Simulation summary

When Cs1 H2 I1 (space group Pmmn, orthorhombic) is calculated with r2SCAN (remark: without LO-TO splitting), the highest optical phonon frequency at Γ is 4346 cm-1.

We ran r2SCAN on Ca3 Hg2 P4 (space group C2/m, monoclinic) (remark: without LO-TO splitting) and found that its highest optical phonon frequency at Γ is 415 cm-1.

When SrSbNO2 (space group Ima2) is calculated with HSE06 (remark: without LO-TO splitting), the highest optical phonon frequency at Γ is 916 cm-1.

We ran PET-MAD-S 1.6 (machine-learned potential) on As1 Cu1 Ge1 Te1 (space group R3m, rhombohedral) (remark: without LO-TO splitting) and found that its highest optical phonon frequency at Γ is 245 cm-1.